Computed values

optB88-vdW//rev-vdW-DF2 predicts that the reaction Rh(C2H4)2(acac)* → Rh(C2H4)(acac)* + C2H4* on Rh(111) precovered with 5.7 NH per nm² (1.57 nm² cell, acac: acetylacetonate) (remark: the same calculation in rev-vdW-DF2 missed its lab check on clean surfaces' barriers; the barrier may be far too high, as the path may not begin at the reactant's lowest pose; DFT didn't follow the whole path; it binds differently on the clean surface; the clean surface's value is doubtful) has a change in transition-state energy from the clean surface, with both energies relative to the gas of 2.01 eV.

r2SCAN+rVV10//rev-vdW-DF2 predicts that CH3CH2OH* dissociation to CH2CH2OH* + H* on C6H6/Mo(110) with 1.7 C6H6 species/nm² (1.75 nm² surface supercell) (remark: the same calculation in rev-vdW-DF2 missed its lab check on clean surfaces' barriers; the clean surface's cell may differ in width) has a change in transition-state energy from the clean surface, with both energies relative to the gas of 0.28 eV.

r2SCAN+rVV10//rev-vdW-DF2 gives the conversion of surface-bound CH3CH2OH to surface-bound CH3CH2O and one H adatom on Ru(0001) with acac preadsorbed at an areal density of 2.5 nm⁻² (1.59 nm² cell, acac: acetylacetonate) (remark: the same calculation in rev-vdW-DF2 missed its lab check on clean surfaces' barriers; the barrier may be too high, as the path starts above the reactants' lowest state; the clean surface's cell may differ in width) a change in transition-state energy from the clean surface, with both energies relative to the gas of 0.18 eV.

rev-vdW-DF2 predicts that Ir(CH2CHCH2)3* → Ir(CH2CHCH2)2* + CH2CHCH2* on NH-precovered Ir(111) (3.7 NH/nm²) (1.61 nm² surface supercell) (remark: this method missed its lab check on clean surfaces' barriers; counts from the reactant's rearranged layer; the top may be too high, as its layer is in a higher form than the reactant's; the search may have missed a lower arrangement of the layer; DFT didn't follow the whole path; the saddle is mainly another motion than the bond's breaking; it binds differently on the clean surface; the clean surface's value is doubtful) has a change in transition-state energy from the clean surface, with both energies relative to the gas of 1.31 eV.

RPBE//rev-vdW-DF2 predicts that the reaction Al(dmap)* → Al* + dmap* on Al-terminated θ-CuAl2(001) precovered with 2.7 dmap per nm² (1.83 nm² cell, dmap: 1-dimethylamino-2-propoxide) (remark: the layer rearranges into a higher form than its reference, and a lower one may exist; the search may have missed a lower arrangement of the layer; only an estimate, as no saddle converged; it binds differently on the clean surface; the clean surface's cell may differ in width; the clean surface's value is doubtful) has a change in transition-state energy from the clean surface, with both energies relative to the gas of 2.47 eV.

rev-vdW-DF2 gives decomposition of Si3H8* to SiH3SiH2SiH2* + H* on Ru/Si-terminated RuSi(110) in the CsCl structure type, preloaded with 7.2 Cl/nm² (0.97 nm² surface supercell) (remark: this method missed its lab check on clean surfaces' barriers; the barrier may be too high, as the path starts above the reactants' lowest state; the saddle has no imaginary mode on a rigid slab; the surface itself rearranges; the layer rearranges into a higher form than its reference, and a lower one may exist; the clean surface was searched harder than the layer; the saddle is mainly another motion than the bond's breaking) a change in transition-state energy from the clean surface, with both energies relative to the gas of 2.00 eV.

RPBE//rev-vdW-DF2 gives dissociation of adsorbed SiH2I2 into SiH2I* and I* on Si-terminated TaSi2(10-12) bearing 3.9 N(CH3)2 per nm² (1.53 nm² surface supercell) (remark: the layer rearranges into a higher form than its reference, and a lower one may exist; only an estimate, as no saddle converged; it binds differently on the clean surface) a change in transition-state energy from the clean surface, with both energies relative to the gas of 2.53 eV.

rev-vdW-DF2 predicts that the reaction Al(CH3CH(CH2)CH3)3* → Al(CH3CH(CH2)CH3)2* + CH3CH(CH2)CH3* on Al-terminated RuAl(100) precovered with 1.9 CH3CH(CH2)CH3 per nm² (1.61 nm² surface supercell) (remark: this method missed its lab check on clean surfaces' barriers; the clean surface was searched harder than the layer) has a change in transition-state energy from the clean surface, with both energies relative to the gas of 0.09 eV.

rev-vdW-DF2 predicts that the reaction Ni(dmap)2* → Ni(CH3N(CH3)CHCH(CH3)O)(dmap)* + H* on Ni/Si-terminated NiSi(111) precovered with 3.9 I per nm² (1.54 nm² cell, dmap: 1-dimethylamino-2-propoxide) (remark: this method missed its lab check on clean surfaces' barriers; the barrier may be far too high, as the path may not begin at the reactant's lowest pose; the layer rearranges into a higher form than its reference, and a lower one may exist; the clean surface was searched harder than the layer) has a change in transition-state energy from the clean surface, with both energies relative to the gas of 1.01 eV.

r2SCAN+rVV10//rev-vdW-DF2 gives SiH2I2* dissociation to SiH2I* and I* on N(CH3)2-precovered (3.7 nm⁻²), Si-terminated C54-TiSi2(111) (1.36 nm² surface supercell) (remark: the same calculation in rev-vdW-DF2 missed its lab check on clean surfaces' barriers; the layer rearranges into a higher form than its reference, and a lower one may exist; the clean surface was searched harder than the layer; it binds differently on the clean surface) a change in transition-state energy from the clean surface, with both energies relative to the gas of 0.34 eV.

rev-vdW-DF2 predicts that the reaction Co(iPr-amd)2* → Co(iPr-amd)* + iPr-amd* on Co/Si-terminated CoSi(100) precovered with 1.9 N(CH3)2 per nm² (1.56 nm² cell, iPr-amd: N,N'-diisopropylacetamidinate) (remark: this method missed its lab check on clean surfaces' barriers; the barrier may be far too high, as the path may not begin at the reactant's lowest pose; the surface itself rearranges; the layer rearranges into a higher form than its reference, and a lower one may exist; the clean surface was searched harder than the layer; only an estimate, as no saddle converged; the clean surface's value is doubtful; it binds differently on the clean surface) has a change in transition-state energy from the clean surface, with both energies relative to the gas of 3.83 eV.

RPBE//rev-vdW-DF2 predicts that SiH3N(CH3)2* → SiH2N(CH3)2* + H* over Si-terminated CoSi2(111) in the presence of 3.4 acetylacetonate (acac) per nm² (1.49 nm² cell, acac: acetylacetonate) (remark: the layer has a lower arrangement that the search missed; the surface itself rearranges; counts from the reactant's rearranged layer; the top may be too high, as its layer is in a higher form than the reactant's; the clean surface was searched harder than the layer; it binds differently on the clean surface; the clean surface's cell may differ in width; the clean surface's value is doubtful) has a change in transition-state energy from the clean surface, with both energies relative to the gas of 2.56 eV.

r2SCAN+rVV10//rev-vdW-DF2 predicts that the reaction SiH3Cl* → SiH2Cl* + H* on Si-terminated tetragonal WSi2(112) precovered with 8.0 Cl per nm² (1.24 nm² cell) (remark: the same calculation in rev-vdW-DF2 missed its lab check on clean surfaces' barriers; the layer has a lower arrangement that the search missed; the surface itself rearranges; the layer rearranges into a higher form than its reference, and a lower one may exist; may include a further rebuilding of the surface; the clean surface's value is doubtful; it binds differently on the clean surface) has a change in transition-state energy from the clean surface, with both energies relative to the gas of 1.22 eV.

optB88-vdW//rev-vdW-DF2 gives adsorbed NbBr5 reacting with adsorbed H to give adsorbed NbBr4 plus adsorbed HBr on the Si-terminated (10-12) surface of NbSi2 precovered with 9.8 H per nm² (1.53 nm² surface supercell) (remark: the same calculation in rev-vdW-DF2 missed its lab check on clean surfaces' barriers; the barrier may be too high, as the path starts above the reactants' lowest state; the saddle has no imaginary mode on a rigid slab; the layer rearranges into a higher form than its reference, and a lower one may exist; the clean surface's value is doubtful) a change in transition-state energy from the clean surface, with both energies relative to the gas of 1.72 eV.